With HSE06 on r²SCAN+rVV10 geometries, we obtain for polar orthorhombic (Pca21) HfO2 with N on 3.12% of the anion sites and compensating vacancies on 1.56% of the O sites ((111) film at -2% biaxial strain, Hf32O61N2 cell, uniform polarization reversal with oxygen crossing the cation planes, through Pbcm) (remark: not checked against measurements) a polarisation switching barrier of 193.4 meV per formula unit.